| crystal | symmetry | system | theory | remark | result |
|---|---|---|---|---|---|
| Nb₄AgSnC₂ | P6̄m2, hexagonal | (112̄0) surface, film 4.8 angstroms in thickness | PET-MAD-S 1.6 (machine-learned potential) | - | specific surface energy 2.2 J/m^2 |
| YPd₅Ga | P4/mmm, tetragonal | cadmium at the gallium position, substituted fraction x = 1/4 | DFT (r2SCAN) | - | lattice parameter a 4.111 Å; c-axis length 7.116 Å; mean dopant–neighbour distance over the 8 closest atoms 2.636 Å; relative change in volume per atom 1.999 % |
| HfIrCuAl | F-43m | (110) surface, 11.0 Å film | hybrid DFT (HSE06) | - | density of states N(E) averaged over approximately EF ± 0.2 eV 0.384 states/eV per atom |
| NiCr₂TiO₆ | R3, rhombohedral | - | SCAN+rVV10 | - | maximum site-projected spin moment 2.852 μB |
| TiV₂Ir | F4̄3m, cubic | (110) surface, film 6.4 angstroms in thickness | DFT (r2SCAN) | - | average nearest-neighbor distance 2.548 Å; distance between the top and bottom atomic planes of the slab 4.468 Å; separation of the closest pair of atoms 2.505 Å |
| Sr₂IrNiO₆ | I4/m, tetragonal | - | hybrid DFT (HSE06) | - | calculated band gap Eg 1.5 eV |
| Fe₆Pt₂PdNi | P4mm, tetragonal | ruthenium at the iron position (site 1 of 6), x_Ru = 16.7% | PBEsol+DMFT | - | long-time d-shell moment in the paramagnet (maximum over sites) 2.551 μB; maximum equal-time d-shell moment 2.775 μB |
| Ca₂Cu₂AsSb | P6̄m2, hexagonal | neutral copper-site vacancy (next to 3 As), vs. pure elements, 24 atoms/cell | hybrid DFT (HSE06) | doubtful: it includes the strain energy of another functional's geometry | defect formation enthalpy ΔHf 0.4 eV |
| HfTa₄C₅ | I4/m, tetragonal | - | PET-OMAD-S (machine-learned potential) | - | heat of formation -0.8 eV per atom |
| Hf₂Zr₂O | P4/mmm, tetragonal | neutral hafnium-site vacancy (14-fold site), 40 atoms/cell | DFT (r2SCAN) | - | density of states N(E) averaged over approximately EF ± 0.4 eV 0.773 states/eV per atom |
| Ba₃Ti₂PbO₉ | P3̄m1, trigonal | nitrogen at the oxygen position (next to 2 Ti), substituted fraction x = 1/18 | hybrid DFT (HSE06) | doubtful: the run may have ended in a false, metastable or unconverged electronic or spin state | calculated largest Eg near the Fermi energy 1.091 eV; calculated energy gap between occupied and unoccupied states 0.000 eV |
| GeSi3 | Pmmn | (001) surface, 21.9 Å film, hydrogen-capped | HSE12 | - | calculated band gap Eg 1.6 eV |
| Cu₂TeCl₆ | R3̄, rhombohedral | two-dimensional crystal, 2 ML | HSE06+D3 | - | energy of cleavage 0.2 J/m^2 |
| α-GeSe | Pnma | Si substituting for Ge, 1 in 16 | SCAN+rVV10 | doubtful: it includes the strain energy of another functional's geometry | energy of substitution 0.5 eV |
| In3Ga3Al2As8 | Cm | Be substituting for Al (site 1 of 2), 1 in 6 | DFT (PBEsol) | - | lattice parameter a 7.098 Å; unit-cell parameter b 4.099 Å; c-axis length 26.96 Å; mean dopant–neighbour distance over the 4 closest atoms 2.315 Å; relative change in volume per atom -1.315 % |
| BaPt₂Al₂ | P4/nmm, tetragonal | neutral aluminum-on-platinum antisite (5-fold site), vs. pure elements, 30 atoms/cell | SevenNet-l3i5 (machine-learned potential) | - | defect formation enthalpy ΔHf 2.0 eV |